DFT results

Compound; Symmetry; Case; Theory; Remark; Result
Ta2VCr; P4/mmm, No. 123; -; r2SCAN; -; "near-Fermi-level density of states (DOS, window half-width ≈ 0.4 eV) 1.320 states/eV per atom; mixing enthalpy with respect to P4/mmm V3Cr and P4/mmm Ta3Cr 1.994 meV per atom"
NiAuTe4; P2/m, No. 10; Vac_Te^{0} defect (4-fold site), 24-atom cell, from the pure elements; BEEF-vdW; doubtful: it includes the strain energy of another functional's geometry; E_form 0.51 eV
HfTaCr; Imma; -; HSE06; -; near-Fermi-level density of states (DOS, window half-width ≈ 0.4 eV) 0.598 states/eV per atom
MgIr8; -; thin (110)-oriented layer, about 12 Å thick ({100} on the underlying cubic axes); SG4; -; WF 5.37 eV
Rb2Cd2OSe2; C2/m, No. 12; (010) facet, 6.4 Å film; MACE-MPA-0 (machine-learned potential); -; specific surface energy 0.38 J m-2
PtPd4Ni4; I4/mmm, No. 139; Au_Ni defect, 1 in 12; SevenNet-0 (machine-learned potential); -; substitution energy E_sub 0.24 eV
Ca3MgNb2N6; P1; -; PBEsol; -; average volume per atom 14.5 Å³ per atom
Cd4ZnSTe4; Imm2; (100) surface, 8.9 Å film; PBEsol; doubtful: the cells may differ in a second way, such as a distortion that only some of them made, so their differences needn't come from the stated change; ionization potential 5.24 eV
In2GaAsSb2; I-4m2, No. 119; (100) facet, 8.8 Å film; HSE06; -; ionization potential 4.91 eV
ZrTi4Ir; C2/m, No. 12; (100) facet, 4.0 Å film; HSE06; -; near-Fermi-level density of states (DOS, window half-width ≈ 0.2 eV) 1.077 states/eV per atom
BeCd3Se4; P-43m, No. 215; Tl_Cd defect, 1 in 12; HSE06; -; substitution energy E_sub 1.68 eV
AgSnCrSe3; Cmcm, No. 63; (110) facet, 10.8 Å film; r2SCAN; -; magnetic moment per atom 0.50 Bohr magnetons per atom
Sc2V3O8; C2/m, No. 12; (100) facet, 14.9 Å film; r2SCAN; -; magnetic moment per atom 0.38 Bohr magnetons per atom
Tc2P3; -; (100) film, about 10 Å thick; LDA; -; near-Fermi-level density of states (DOS, window half-width ≈ 0.2 eV) 0.513 states/eV per atom
Ni6In2C; Fm-3m, No. 225; C_i^{0} defect, 36-atom cell, from the pure elements; LDA; doubtful: it includes the strain energy of another functional's geometry; E_form 0.66 eV
Ca2SF2; -; thin (11-20)-oriented layer, about 10 Å thick (on the ordered crystal's own axes), with Pb for the outermost Ca; HSEsol; -; ionization potential 5.53 eV
Pb6Sn2Se2AsTe5; R3m, No. 160; middle pair; r2SCAN; -; "lattice parameter a 8.890 Å; lattice constant c 44.77 Å; shortest As–As distance 6.356 Å"
La5YSb6; C2/m, No. 12; (010) facet, 20.4 Å film; HSE06; doubtful: it includes the strain energy of another functional's geometry; specific surface energy 1.00 J m-2
Fe4Pt2Pd; I4mm, No. 107; -; PBEsol+DMFT; -; "largest local d moment surviving at long times in the paramagnet 2.375 μ_B; maximum instantaneous local moment of a d shell 2.662 μ_B"
In4NP2As; Cm, No. 8; (010) facet, 6.0 Å film; r2SCAN; -; "avg. NN distance rNN 2.342 Å; film thickness (nucleus to nucleus) 4.863 Å; minimum interatomic distance 2.076 Å"
K3GeSe3; C2/m, No. 12; F_i^{0} defect, 28-atom cell; r2SCAN; -; "net magnetic moment of the simulation cell (spin only) 1 μ_B; largest on-site spin moment 0.244 μ_B"
Y4Ge2N; I4/mmm; -; PBEsol; -; "near-Fermi-level density of states (DOS, window half-width ≈ 0.2 eV) 0.712 states/eV per atom; polycrystalline shear modulus in the Voigt-Reuss-Hill approximation 49.66 GPa; Hill Young's modulus EH 125.6 GPa; elastic stiffness c11 190.8 GPa; elastic stiffness c12 28.23 GPa; elastic stiffness c13 50.17 GPa"
Fe5Sn; C2/m; (100) surface, 14.3 Å film; r2SCAN; -; "near-Fermi-level density of states (DOS, window half-width ≈ 0.2 eV) 0.528 states/eV per atom; electron spin polarization in an energy window around EF -35.13 %; largest on-site spin moment 2.954 μ_B"
BaAs2P; C2/m, No. 12; -; r2SCAN; -; "lattice parameter a 11.89 Å; b 7.991 Å; lattice constant c 4.983 Å"
UPdIn; P-62m, No. 189; (10-10) facet, 6.2 Å film; r2SCAN+SOC; -; "near-Fermi-level density of states (DOS, window half-width ≈ 0.2 eV) 0.995 states/eV per atom; largest on-site spin moment 2.778 μ_B; max. abs. orbital moment on a single atom 1.364 μ_B"
Y3AgZn2; P4/mmm, No. 123; -; r2SCAN+D3(BJ)-ATM; -; average volume per atom 22.7 Å³ per atom
RuOs3P2O10; C2/m, No. 12; -; r2SCAN; -; formation energy from the elements -1.17 eV atom⁻¹
SrCaIrRh3; R3m; -; MS-B86bl; -; calculated Eg 0.00 eV
Cu2In; Fd-3m; neutral B interstitial, 24-atom cell; r2SCAN+SOC; -; near-Fermi-level density of states (DOS, window half-width ≈ 0.4 eV) 0.209 states/eV per atom
TiPtGe2; Pmc2_1, No. 26; (010) facet, 12.9 Å film; r2SCAN; -; specific surface energy 1.41 J m-2
K2NaNbSe4; I-42m; (100) surface, 8.0 Å film; HSE06; doubtful: the cells may differ in a second way, such as a distortion that only some of them made, so their differences needn't come from the stated change; ionization potential 6.30 eV
SrBi2O4; C2/m, No. 12; Se_O defect (site 2 of 4), 1 in 16; DD-r2SCANH; -; "calculated widest band gap in the vicinity of the Fermi level 4.112 eV; calculated energy gap between occupied and unoccupied states 4.112 eV"